{"formula": "SrBi2O4", "sg": "C2/m", "case": "-3% biaxial strain in the (100) plane", "xc": "rMS-RPBEl", "computed Eg (direct) [eV]": 3.081}
{"formula": "Co3Pt4Cu5", "sg": "P3m1", "case": "+1.5% uniaxial strain along [11-20]", "xc": "PET-OMat-S (machine-learned potential)", "volume [Å3/atom]": 13.3}
{"formula": "LaZr2Ir2", "sg": "I4/mmm", "xc": "PET-OMat-S (machine-learned potential)", "second-order elastic constant C44 [GPa]": 16.04, "Poisson's ratio νH in the Hill approximation": 0.387, "longitudinal wave speed cL in a polycrystal [km/s]": 3.958, "polycrystalline transverse sound velocity [km/s]": 1.697, "Debye temperature from elastic constants [K]": 200.6}
{"formula": "tetragonal TiIrO4", "sg": "P-421m", "xc": "HSE06", "electronic DOS in a window of about ±0.4 eV centered on the Fermi energy [states/eV per atom]": 0.240}
{"formula": "Mn4FePtCo4", "sg": "P4mm", "xc": "HSE06", "remark": "doubtful: the cell isn't fully relaxed", "magnetic moment per atom [μB/atom]": 2.56}
{"formula": "hexagonal Zr4SiCdC2", "sg": "P-6m2", "xc": "PBEsol", "electronic DOS in a window of about ±0.2 eV centered on the Fermi energy [states/eV per atom]": 0.532}
{"formula": "monoclinic Ta2NbW2V4", "sg": "C2/m", "xc": "r²SCAN", "volume [Å3/atom]": 15.5}
{"formula": "tetragonal CS2 (carbon disulphide)", "sg": "P42/mnm", "case": "at p = 6 GPa", "xc": "HLE16", "remark": "doubtful", "hole effective mass mh* harmonically averaged over directions [m0]": 0.840}
{"formula": "tetragonal CsMg4N2As", "sg": "P4/mmm", "xc": "r²SCAN", "electron effective mass [m0]": 0.21}
{"formula": "27H-SiC", "sg": "P3m1", "case": "+1% uniaxial strain along [11-20]", "experiment": "unstrained SiC (cubic, F-43m): smallest direct gap = 6.0 eV (300 K)", "xc": "DD-RSH-CAM", "computed Eg (direct) [eV]": 4.259}
{"formula": "MgPbHg2Te4", "sg": "I-42m", "xc": "PBEsol", "remark": "without LO-TO splitting", "top zone-centre optical mode [cm⁻¹]": 244}
{"formula": "VPd5Si", "sg": "P4/mmm", "case": "on the lattice of TiPd5Si", "xc": "PET-OMat-S (machine-learned potential)", "bulk elastic modulus [GPa]": 157}